DFT results

DFT-PBE run on cubic perovskite BaNbO3 in Pm-3m, at 6 GPa finished: DOS near EF (about ±0.2 eV) = 0.247 states/eV per atom
DFT-PBE run on tetragonal PtCu in P4/mmm, pressure: 6 GPa (remark: doubtful) finished: DOS near EF (about ±0.2 eV) = 0.874 states/eV per atom
LDA (VWN) run on delta′-Ti2N in I41/amd finished: DOS near EF (about ±0.2 eV) = 0.410 states/eV per atom
DFT-PBEsol run on trigonal SnVSr₂S₆ in P3̄m1, pressure: 1.5 GPa finished: DOS near EF (about ±0.2 eV) = 0.333 states/eV per atom, spin polarisation near the Fermi level = 93.06 %, largest local magnetic moment (spin contribution) = 1.046 μ_B
TPSS run on tetragonal SnIn₂La in P4/mmm, (110) plane strained biaxially by +1.5%, remaining dimensions unchanged (remark: doubtful: the k-mesh, or the interpolation on it, may be too coarse) finished: DOS near EF (about ±0.2 eV) = 0.634 states/eV per atom, Fermi velocity averaged over the Fermi surface = 4.837 10⁵ m/s
DFT-r2SCAN run on Ti2AgAl5 in P2 finished: DOS near EF (about ±0.2 eV) = 0.586 states/eV per atom
DFT-PBE run on ZrGa2-type Al₂Ti, under uniaxial strain of -1.2% in the [100] direction finished: DOS near EF (about ±0.2 eV) = 0.436 states/eV per atom, strain energy Es = 1.199 meV per atom, uniaxial tensile stress (negative in compression) = -2.001 GPa
DFT-PBEsol run on orthorhombic Sn₂Ni₂Cu₃Ag in Amm2, pressure: 12 GPa finished: DOS near EF (about ±0.2 eV) = 0.415 states/eV per atom
DFT-PBEsol run on Pt3Cd3Sn2 in Pm, +3% uniaxial strain along [001] finished: DOS near EF (about ±0.2 eV) = 0.337 states/eV per atom, strain energy Es = 0.825 meV per atom, uniaxial tensile stress (negative in compression) = 0.770 GPa
DFT-PBE run on trigonal WRuN₂ in P3m1 finished: DOS near EF (about ±0.2 eV) = 0.605 states/eV per atom, Fermi velocity averaged over the Fermi surface = 3.534 10⁵ m/s
DFT-r2SCAN run on LiZnAuSn in F-43m finished: DOS near EF (about ±0.2 eV) = 0.216 states/eV per atom, Fermi velocity averaged over the Fermi surface = 11.27 10⁵ m/s
DFT (LDA) run on tetragonal Au₃Co₂Fe₂ in I4mm finished: DOS near EF (about ±0.2 eV) = 1.091 states/eV per atom, spin polarisation near the Fermi level = -69.70 %, largest local magnetic moment (spin contribution) = 2.837 μ_B
LDA+SOC run on tetragonal Ba₂SbI in P4/mmm finished: DOS near EF (about ±0.2 eV) = 0.190 states/eV per atom
DFT-PBEsol run on monoclinic NiPt₂PdSi₄ in Pm finished: DOS near EF (about ±0.2 eV) = 0.269 states/eV per atom
PBE+D3(BJ) run on trigonal Hg₂PCl in P3m1 finished: DOS near EF (about ±0.2 eV) = 0.163 states/eV per atom
SCAN run on trigonal WZrSi in P3m1 finished: DOS near EF (about ±0.2 eV) = 0.494 states/eV per atom, Fermi velocity averaged over the Fermi surface = 4.088 10⁵ m/s